Simulation summary

r2SCAN+U predicts that monoclinic NiSe2O5 (#15) has an average volume of nickel atoms by Bader partitioning of 9.1 Å3, an average volume of selenium atoms by Bader partitioning of 14.2 Å3 and an average volume of oxygen atoms by Bader partitioning of 13.4 Å3.

r2SCAN+rVV10 predicts that PbPu2Cl8 (C2/m) has a nearest-neighbour Pu–Cl distance of 2.66 Å and a nearest-neighbour Pb–Cl distance of 2.78 Å.